- aqueous cleavage of the Si-O bond of Si(OH)3-OAl(OH)3⁻ (a cluster model of a silicate of Al) by F⁻, explicit solvation by 3 further H2O, 1 mol dm⁻³ etchant, by an associative mechanism: ωB97M-V/C-PCM//B3LYP-D4 (remark: this method missed its lab check; continuum solvation is poor at so high a charge; the metal has fewer neighbors than in many solids, so may react far more easily than its film; the metal may hold too few waters; forms with a further bridge, which can be much lower, were left out) Gibbs energy barrier at 25 °C (largest rise from the reactants or any minimum reached first) 90.3 kJ/mol, log10 of the Eyring rate per bond in s⁻¹ (25 °C, 1 mol/L of etchant) -3.0
- t-ZrO2 (112) slab in vacuum (P42/nmc, 8 cation layers), indexed using lattice parameters 3.6, 3.6 and 5.2 Å, applied biaxial strain of -3%, nothing adsorbed: HSE06 on r²SCAN+rVV10 geometries (remark: this method missed its lab check; it may have no barrier to the lower form; only metastable; the k-mesh can miss a band edge) ionisation energy (from the bulk band edge, mean of both faces) 7.89 eV
- bare Ru(0001) slab, surface Ru atom (bonded to 9 Ru, and to N and Zr of the adsorbate; 0.2 Å above the adsorbate-free surface's top heavy atom) beside intact adsorbed Zr(NMe2)4, adsorbed at a surface density of 0.99 × 10¹⁴ per cm²: PBEsol ΔSCF on r²SCAN+rVV10 geometries (remark: its lab check passed, but had no case like this) core-level Ru 3d5/2 binding energy (from the Fermi level, calibrated to one measured line) 279.79 eV, core-level Ru 3d5/2 binding-energy shift (relative to the substrate's own line) -0.20 eV
- gas-phase dissociative electron attachment e⁻ + C5F10O → i-C3F7⁻ + CF3CO, parent molecule: perfluoro(3-methyl-2-butanone): r²SCAN-D4//ωB97X-D3(BJ) (remark: not checked against measurements) thermochemical threshold energy at 0 K 0.68 eV
- Zr(NEtMe)4 adsorbed on Mo(110), with half a layer of O in threefold hollows (2×1), molecular adsorption, coverage 0.55 nm⁻²: vdW-DF2 (remark: at best metastable, as a reacted form is lower in r2SCAN+rVV10) shortest bond from adsorbate Zr to surface O 2.36 Å
- atomic N adsorbed on TiN(111), with a full layer of O in the places of the next N, and H on one O in three, coverage 1.08 per nm²: vdW-DF2 (remark: not checked against measurements; an idealized termination; a bond of the surface opens) adsorption energy (negative if bound) -6.15 eV, adsorption energy (against half a free N2 molecule) -1.03 eV
- NiAl [Pm-3m], free-standing 1.21 nm thick (110) film, 6 atomic layers, with 8.6 H atoms/nm² adsorbed in an ordered layer on the top face: r²SCAN relaxed interlayer spacing (layers 1 and 2 from the top) 2.012 Å, relaxed interlayer spacing (layers 2 and 3 from the top) 2.045 Å, relaxed interlayer spacing (layers 3 and 4 from the top) 2.027 Å
- the gas-phase dissociative ionization e⁻ + AlCl(SMe) → AlCl + SMe⁺ + 2 e⁻: CCSD(T)//ωB97X-D3(BJ) (remark: not checked against measurements) thermochemical threshold energy at 0 K 10.98 eV
- 4H-SiC, vacancy–Cl defect pair (VSi–ClC), 4H polytype, charge +1, spin 1, on the hexagonal site of Si and the quasi-cubic site of C, about Cs symmetry, nucleus: Si with 4 C at 1.82 to 1.91 Å, 4.52 Å from the atom with the most spin: PBEsol on HSE06 geometries (remark: the isotropic part lacks core polarization) isotropic ²⁹Si hyperfine coupling a 7.85 MHz, axial ²⁹Si hyperfine coupling b (A∥ = a + 2b) -0.76 MHz
- gas-phase oxidative addition CoCp(CO) + CH3OH → CoH(CH3O)Cp(CO): ωB97M-V//ωB97X-D3(BJ) (remark: this method missed its lab check on activation energies) activation enthalpy at 298 K (from separated reactants, singlet path) 100.9 kJ/mol
- indium zinc oxide (amorphous, 1 In per 3 Zn), Zn atom (bonded to 4 O; 2.30 Å from the defect) at an O vacancy (charge 0; the missing O was bonded to 1 In and 3 Zn; nearest metals In at 1.7 Å, Zn at 1.8 Å, Zn at 1.9 Å, Zn at 2.3 Å and Zn at 3.4 Å): r²SCAN (remark: not checked against measurements; a learned potential made the glass; with the core hole its sign may differ) initial-state Zn 1s binding-energy shift (relative to its element's mean in the defect-free film) 0.23 eV, initial-state Zn 1s binding-energy shift (relative to the same atom without the defect) -0.03 eV
- AlCpI2 adsorbed on Al-terminated γ-TiAl(110): rev-vdW-DF2 (remark: some starts fell apart, so it may be short-lived) zero-point energy change on adsorption -0.04 eV, net Bader charge on the adsorbate -1.24 e, work function change on adsorption (one adsorbate per 1.37 nm²) 0.19 eV, highest harmonic wavenumber of the adsorbate 3133 cm-1
- the gas-phase oxidative addition Ir(acac)(cod) + NH3 → IrH(acac)(NH2)(cod), acac: acetylacetonate, cod: 1,5-cyclooctadiene: r²SCAN-D4//ωB97X-D3(BJ) (remark: the same calculation in ωB97M-V missed its lab check on transition metals' reaction enthalpies; a species has a lower, rearranged form) reaction enthalpy at 298 K 40.0 kJ/mol
- amorphous In-Ga-Zn-O (In:Ga:Zn = 1:3:2), O atom (bonded to 2 Ga and 1 Zn at 1.85 to 2.03 Å), pristine structure from quench run 7: LAK on r²SCAN geometries (remark: such values missed their lab check; a learned potential made the glass; the sign means little, as η is near 1) quadrupole coupling C_Q of ¹⁷O 4.60 MHz
- Se + Xe system (two neutral atoms in free space), lowest unrestricted SCF solution located: scalar-relativistic r²SCAN (remark: spin-contaminated, so the true ground state's may differ) net number of unpaired spins (0.45 Å apart) 0.00
- the gas-phase reaction SiCl3(CH2CH2CH3) + cyclo[NHSiH2NHSiH2] → SiCl2(CH2CH2CH3)(cyclo[NSiH2NHSiH2]) + HCl, second reactant: a molecular model of a silazane ring of two Si; surface modeled: silicon nitride: transition-state theory with Eckart tunneling on ωB97M-V//ωB97X-D3(BJ) (remark: not checked against measurements; a structure keeps a stray imaginary mode; part of the path wasn't followed, so the barrier may be higher) log10 of the reaction probability per collision (100 °C, high-pressure limit) -13.2, log10 of the reaction probability per collision (200 °C, high-pressure limit) -11.8, log10 of the reaction probability per collision (300 °C, high-pressure limit) -10.9, log10 of the reaction probability per collision (400 °C, high-pressure limit) -10.3
- AlN [P63mc], C on N's site at the I2 stacking fault on (0001), charge -1: r²SCAN (remark: not checked against measurements) segregation energy (on the site nearest the fault plane, negative if bound, from the side of the polar fault on which the guest's energy is lower) 0.296 eV, segregation energy (on the lowest site near the fault, negative if bound, from the side of the polar fault on which the guest's energy is lower) 0.003 eV
- N_O in amorphous In-Zn oxide (In:Zn = 1:5), EF = EC, relative to ½N2 and ½O2, O site with Zn neighbors at 1.93, 1.99, 2.04 and 2.07 Å in the pristine host: HSE06 (relaxed in HSE06) (remark: a learned potential made the glass; not checked against measurements, and a related check on crystals missed; one site in one model) formation energy (charge +1) 4.98 eV, formation energy (charge 0) 4.92 eV, formation energy (charge -1) 4.44 eV
- gaseous HfS, name: hafnium monosulfide: binary-encounter-Bethe (BEB) theory on Hartree-Fock orbitals with an ωB97M-V threshold (remark: not checked against measurements; Hartree-Fock's electronic state may differ from DFT's) total electron-impact ionization cross section at 8 eV 0.0876 Å², total electron-impact ionization cross section at 10 eV 0.946 Å², total electron-impact ionization cross section at 12 eV 2.53 Å², total electron-impact ionization cross section at 15 eV 4.68 Å², total electron-impact ionization cross section at 20 eV 7.07 Å², total electron-impact ionization cross section at 30 eV 9.34 Å²
- cluster of 3 Co atoms on the bare monoclinic HfO2(-111) surface, lowest in energy among the heaped or upright isomers: r²SCAN+rVV10 (remark: the heaped form may be barely stable, or a saddle) shortest Co-Co distance within the cluster 2.20 Å, shortest distance to a surface O atom 1.87 Å, net Bader charge on the cluster 0.29 e, net Hirshfeld spin moment on the cluster 5.3 μB, adhesion energy against the free cluster frozen in this shape (positive if bound) 3.91 eV
- amorphous InGaZnO4 generated with a cooling rate of 3 K/ps, O atom (bonded to 1 In, 1 Ga and 1 Zn; 2.95 Å from the defect) at interstitial H (charge -1; as H on metal; nearest metals Zn at 1.6 Å, Zn at 1.8 Å, Ga at 2.8 Å, Ga at 3.0 Å and In at 3.1 Å): LAK on r²SCAN geometries (remark: such values missed their lab check; a learned potential made the glass; usually not the lowest form at this charge) quadrupole coupling C_Q of ¹⁷O 2.99 MHz
- a-Al2O3 slab with 7.2 surface OH per nm², reaction [C5H7O2]* + MoO2Cl2 → Cl* + [C5H7O2]MoO2Cl* at a full inhibitor layer of acetylacetone (enol) (bound by Hacac + OH* → C5H7O2* + H2O; 3.6 per nm²), 1.11 nm² slab cell, gas phase at 10 Pa: transition-state theory on HSE06-D3(BJ)//r²SCAN+rVV10 (remark: not checked against measurements; from a constrained structure, not a true saddle; one patch of a glass that a learned potential made; the slab has a lower form; with estimated vibrations) log10 of the rate constant of the reaction from the adsorbed state in s⁻¹ (400 °C) 3.3
- polar orthorhombic (Pca21) ZrO2 with Al on 3.12% of the cation sites, Gd on 3.12% of the cation sites and compensating vacancies on 1.56% of the O sites, stress-free, one quasi-random Zr30AlGdO63 cell, single domain, axis 1 the long one and 3 along the polarization as counted from fluorite: LDA (remark: not checked against measurements) piezoelectric constant e33 -1.84 C/m², piezoelectric constant e31 -1.15 C/m², piezoelectric constant e32 -1.68 C/m², piezoelectric constant e15 -0.10 C/m², piezoelectric constant e24 0.89 C/m²
- α-GaN, substitutional Ge on the N site (GeN), spin state with total moment 1 μB for defect charge 0 and 0 μB for defect charge -1: HSE06 + one-dimensional multiphonon theory (remark: from an extrapolated curve; other routes probably dominate; such values missed their lab check badly, and real capture can be far faster) direct multiphonon capture cross-section at 300 K (hole capture at charge -1) 1.7e-20 cm², direct multiphonon capture cross-section at 150 K (hole capture at charge -1) 5.9e-21 cm², direct multiphonon capture cross-section at 450 K (hole capture at charge -1) 8.3e-20 cm², direct multiphonon capture coefficient at 300 K (hole capture at charge -1) 1.7e-13 cm³/s, activation energy of the capture cross-section near 300 K (hole capture at charge -1) 0.08 eV
- HCl on NH2-functionalized α-cristobalite SiO2(101) (4.9 NH2 per nm²), molecular adsorption, coverage 0.61 nm⁻²: r²SCAN+rVV10 (remark: the surface is metastable, as it has a lower form; at best metastable, as a reacted form is lower in r2SCAN+rVV10) deformation energy of the surface 0.04 eV, deformation energy of the adsorbate 0.01 eV, interaction energy of the deformed adsorbate and surface -0.50 eV, nonlocal dispersion term of the adsorption energy -0.13 eV, zero-point energy change on adsorption 0.05 eV, highest harmonic wavenumber of the adsorbate 2576 cm-1
- V_N near the SiO2/GaN interface on the polar faces of GaN, 1.3 Å inside GaN from its Ga-polar (0001) interface with SiO2 (interface 1), bonded to 4 Ga: HSE06 (remark: one site in one model; the defect moves or rebonds away from this site; includes a wider rearrangement of the stack; not converged with the cell's size; this method missed its lab check) transition level above valence band of GaN (+3/+1) 1.79 eV, transition level below conduction band of GaN (+3/+1) 1.42 eV, transition level above valence band of amorphous SiO2 (+3/+1) 2.83 eV, transition level below conduction band of amorphous SiO2 (+3/+1) 4.65 eV
- aqueous cleavage of the Si-N bond of Si(NH2)2(OH)-NHSiH3 (a cluster model of silicon nitride) by HO2⁻ (keeping its O-O bond), explicit solvation by 3 further H2O, 1 mol dm⁻³ etchant, by an associative mechanism: ωB97M-V/C-PCM//B3LYP-D4 (remark: this method missed its lab check; the change with temperature is unreliable; ωB97M-V's Si-N barriers are far below those from measured etch rates) log10 of the Eyring rate per bond in s⁻¹ (80 °C, 1 mol/L of etchant) 2.6
- [Cu(C10H12N2O8)(H2O)]3- (solvent: water), distorted trigonal bipyramidal, singlet, ligand bound by 2 amine N and 2 carboxyl O; ligand, in any protonation state: ethylenediaminetetraacetate: B3LYP-D4/C-PCM with no outer waters shortest bond length from Cu to the ligand's carboxyl O 2.155 Å, longest bond length from Cu to the ligand's carboxyl O 2.370 Å, shortest bond length from Cu to the ligand's amine N 2.219 Å, longest bond length from Cu to the ligand's amine N 2.333 Å, bond length from Cu to water 2.157 Å
- Ir [Fm-3m], Cl at an interstitial site (Cl(i)): r²SCAN + defect scattering theory residual resistivity in the dilute limit 5.50 μΩ cm per at.%
- C + F system (two neutral atoms in free space), lowest-lying state found, rV(r)/(Z_1Z_2) in atomic units: scalar-relativistic r²SCAN (remark: not checked against measurements) screening function (0.25 Å apart) 0.270, screening function (0.3 Å apart) 0.225, screening function (0.35 Å apart) 0.189, screening function (0.4 Å apart) 0.155, screening function (0.45 Å apart) 0.124, screening function (0.5 Å apart) 0.0970
- fcc Cu, Cu-vacancy-assisted migration of Cu-site Ag, path: the lowest for long-range travel: RPBE migration barrier 0.70 eV
- the reaction cyclo[CH(SiH)CHCHCHCH]* → cyclo[CH(Si)CHCHCHCH]* + H* on Ni/Si-terminated NiSi(111): optB88-vdW//rev-vdW-DF2 (remark: the same calculation in rev-vdW-DF2 missed its lab check; the saddle is mainly another motion than the bond's breaking) activation barrier from the adsorbed reactant 0.55 eV